NaGaSnP2 (space group P63mc), temperature: 300, mass of: Na, mass: 7.0 by Boltzmann equation in r2SCAN+rVV10, with Na's mass set to 7 => coherence fraction κC/(κP + κC) at 300 K from r2SCAN BTE calculations with one element's mass modified 1.37 %, four-phonon contribution to the total scattering rate of heat-carrying phonons at 300 K with one element's mass modified (BTE, r2SCAN) 7.8 %, Λ50 at 300 K (phonon BTE, r2SCAN, mass of one element changed) 31.3 nm, κph,a (300 K, r2SCAN BTE, modified mass for one atomic species) 8.82 W m-1 K-1, b-direction κph at 300 K from the Peierls–Boltzmann equation at the r²SCAN level, with one element assigned a different atomic mass 8.82 W m-1 K-1, κph ∥ c (300 K, phonon BTE, DFT-r2SCAN, modified mass for one element) 1.64 W m-1 K-1
Be2Si2C3 (space group I-4m2), temperature: 300, grain: 20, mass of: Be, mass: 14.0 by Boltzmann equation in r2SCAN+rVV10, with Be's mass set to 14 => coherence fraction κC/(κP + κC) at 300 K from r2SCAN BTE calculations with one element's mass modified 0.45 %, four-phonon contribution to the total scattering rate of heat-carrying phonons at 300 K with one element's mass modified (BTE, r2SCAN) 2.0 %, Λ50 at 300 K (phonon BTE, r2SCAN, mass of one element changed) 114.6 nm, κph,a (300 K, r2SCAN BTE, modified mass for one atomic species) 70.99 W m-1 K-1, b-direction κph at 300 K from the Peierls–Boltzmann equation at the r²SCAN level, with one element assigned a different atomic mass 70.99 W m-1 K-1, κph ∥ c (300 K, phonon BTE, DFT-r2SCAN, modified mass for one element) 50.41 W m-1 K-1